{"compound": "the aqueous equilibrium [CrO2F3]⁻ + HF ⇌ [CrOF4(OH)]⁻", "method": "ωB97M-V/C-PCM//B3LYP-D4 with no outer waters", "remark": "not checked against measurements, and ωB97M-V/SMD's mean absolute error on binding constants is 8.1 log units", "log K at 25 °C": -22.8}
{"compound": "the aqueous equilibrium [TaO(OH)3(H2O)2] + C4H6O6 ⇌ [Ta(C4H4O6)(OH)3(H2O)] + 2 H2O", "system": "ligand, in any protonation state: L-tartrate", "method": "r2SCAN-D4/SMD//B3LYP-D4 with 12 explicit outer waters", "remark": "not checked against measurements, and ωB97M-V/SMD's mean absolute error on binding constants is 1.8 log units", "log K at 25 °C": 6.4}
{"compound": "[TiO(H2O)5]²⁺ + H3PO4 ⇌ [TiO(H3PO4)(H2O)4]²⁺ + H2O in water", "system": "ligand, in any protonation state: phosphate", "method": "ωB97M-V/SMD//B3LYP-D4 with 12 explicit outer waters plus a DLPNO-CCSD(T) correction found without them", "remark": "not checked against measurements, and ωB97M-V/SMD's mean absolute error on binding constants is 1.8 log units", "log K at 25 °C": -0.7}
{"compound": "the aqueous equilibrium [MoO3(OH)]⁻ + C2H5NO2 ⇌ [MoO3(C2H4NO2)]⁻ + H2O", "system": "ligand, in any protonation state: acetohydroxamate", "method": "PBE0-D3(BJ)/SMD//B3LYP-D4 with 12 explicit outer waters", "remark": "not checked against measurements, and ωB97M-V/SMD's mean absolute error on binding constants is 1.8 log units", "log K at 25 °C": 1.4}
{"compound": "complexation reaction [RuO(O2)(OH)2(H2O)] + H2O2 ⇌ [RuO(HO2)(O2)(OH)(H2O)] + H2O in aqueous medium", "system": "ligand, in any protonation state: peroxide", "method": "r2SCAN-D4/SMD//B3LYP-D4 with no outer waters", "remark": "not checked against measurements, and ωB97M-V/SMD's mean absolute error on binding constants is 8.1 log units; a ligand is largely a radical, so the oxidation state is only formal", "log K at 25 °C": 7.5}
{"compound": "reaction [ReO3(OH)(H2O)] + HF ⇌ [ReO3F(H2O)2] in aqueous solution", "method": "ωB97M-V/C-PCM//B3LYP-D4 with no outer waters", "remark": "not checked against measurements, and ωB97M-V/SMD's mean absolute error on binding constants is 8.1 log units", "log K at 25 °C": 3.1}
{"compound": "aqueous equilibrium [VO2F2]⁻ + HF + H2O ⇌ [VOF3(OH)(H2O)]⁻", "method": "ωB97M-V/C-PCM//B3LYP-D4 with no outer waters", "remark": "not checked against measurements, and ωB97M-V/SMD's mean absolute error on binding constants is 8.1 log units", "log K at 25 °C": -0.5}
{"compound": "formation of [As(C6H4O2)(OH)] from [As(OH)3] and C6H6O2 in aqueous solution with release of 2 H2O", "system": "ligand, in any protonation state: catecholate", "method": "r2SCAN-D4/SMD//B3LYP-D4 with no outer waters", "remark": "not checked against measurements, and ωB97M-V/SMD's mean absolute error on binding constants is 8.1 log units", "log K at 25 °C": 0.5}
{"compound": "the aqueous equilibrium [MoO4]²⁻ + C6H5NO2 ⇌ [MoO3(C6H4NO2)(OH)]²⁻", "system": "ligand, in any protonation state: picolinate", "method": "PBE0-D3(BJ)/SMD//B3LYP-D4 with 12 explicit outer waters", "remark": "not checked against measurements, and ωB97M-V/SMD's mean absolute error on binding constants is 1.8 log units", "log K at 25 °C": -3.4}
{"compound": "aqueous equilibrium [MoO3(OH)]⁻ + C6H6O2 ⇌ [MoO2(C6H4O2)(OH)(H2O)]⁻", "system": "ligand, in any protonation state: catecholate", "method": "ωB97M-V/SMD//B3LYP-D4 with no outer waters", "remark": "not checked against measurements, and ωB97M-V/SMD's mean absolute error on binding constants is 8.1 log units", "log K at 25 °C": -0.4, "standard reaction Gibbs energy at 25 °C [kJ mol⁻¹]": 2.3}
{"compound": "the aqueous equilibrium [TeO(OH)5]⁻ + H3PO4 ⇌ [Te(HPO4)(OH)5]⁻ + H2O", "system": "ligand, in any protonation state: phosphate", "method": "DLPNO-CCSD(T)/CBS//B3LYP-D4 plus ωB97M-V/SMD solvation with no outer waters", "remark": "not checked against measurements, and ωB97M-V/SMD's mean absolute error on binding constants is 8.1 log units", "log K at 25 °C": 8.3}
{"compound": "the aqueous equilibrium [SiO(OH)3]⁻ + C2H4O2 ⇌ [Si(C2H3O2)(OH)4]⁻", "system": "ligand, in any protonation state: acetate", "method": "r2SCAN-D4/SMD//B3LYP-D4 with 12 explicit outer waters", "remark": "not checked against measurements, and ωB97M-V/SMD's mean absolute error on binding constants is 1.8 log units", "log K at 25 °C": -3.6}
{"compound": "reaction [TiO(OH)4]²⁻ + C6H8O7 ⇌ [Ti(C6H5O7)(OH)3]²⁻ + 2 H2O in aqueous solution", "system": "ligand, in any protonation state: citrate", "method": "r2SCAN-D4/SMD//B3LYP-D4 with no outer waters", "remark": "not checked against measurements, and ωB97M-V/SMD's mean absolute error on binding constants is 8.1 log units", "log K at 25 °C": 31.9}
{"compound": "the aqueous equilibrium [SiO2(OH)2]²⁻ + C2H5NO2 ⇌ [SiO(C2H3NO2)(OH)2]²⁻ + H2O", "system": "ligand, in any protonation state: acetohydroxamate", "method": "r2SCAN-D4/SMD//B3LYP-D4 with 12 explicit outer waters", "remark": "not checked against measurements, and ωB97M-V/SMD's mean absolute error on binding constants is 1.8 log units", "log K at 25 °C": -1.4}
{"compound": "complexation reaction [Ru(OH)4(H2O)2] + HF ⇌ [RuF(OH)3(H2O)2] + H2O in aqueous medium", "method": "ωB97M-V/SMD//B3LYP-D4 with 12 explicit outer waters", "remark": "not checked against measurements, and ωB97M-V/SMD's mean absolute error on binding constants is 1.8 log units", "log K at 25 °C": 2.5, "standard reaction Gibbs energy at 25 °C [kJ mol⁻¹]": -14.2}
{"compound": "formation of [WO2(C3H3O4)(OH)(H2O)] from [WO2(OH)2(H2O)2] and C3H4O4 in aqueous solution with release of 2 H2O", "system": "ligand, in any protonation state: malonate", "method": "ωB97M-V/C-PCM//B3LYP-D4 with no outer waters", "remark": "not checked against measurements, and ωB97M-V/SMD's mean absolute error on binding constants is 8.1 log units", "log K at 25 °C": 1.5}